First-principles data

Tc-substituted 2H-MoS2 (P63/mmc, 4.17% of Mo replaced, N_Tc = 7.7×10²⁰ cm⁻³), layered bulk, q = 0 dopants in a periodic supercell, cell fixed at the host r2SCAN+rVV10 lattice, dopant site mm2, spin-orbit coupling not included / TASK on r2SCAN+rVV10 geometries (remark: not checked against measurements; another form is close in energy, and other methods may prefer it) / energy of the conduction valley at K relative to the valley between Γ and K (undoped host) -0.071 eV / change on doping in the energy of the conduction valley at K relative to the valley between Γ and K -0.082 eV